argutite (GeO2), Cd replacing Ge (CdGe), charge -1, spin 1/2, about D2h symmetry, nucleus: Ge with 6 O at 1.83 to 1.93 Å, 2.92 Å from the atom with the most spin, mean of 2 alike; PBEsol on HSE06 geometries (remark: the isotropic part lacks core polarization); isotropic ⁷³Ge hyperfine coupling a 7.35 MHz; axial ⁷³Ge hyperfine coupling b (A∥ = a + 2b) -0.19 MHz
diamond-cubic Ge, interstitial Mn atom (Mn(i)), at the measured lattice, charge +1, spin 2, about C3v symmetry, nucleus: Ge with 4 Ge at 2.43 to 2.53 Å and 1 Mn at 2.88 Å, 2.88 Å from the atom with the most spin, mean of 3 alike; HSE06 hybrid DFT (remark: the isotropic part lacks core polarization); isotropic ⁷³Ge hyperfine coupling a -1.38 MHz; axial ⁷³Ge hyperfine coupling b (A∥ = a + 2b) 0.32 MHz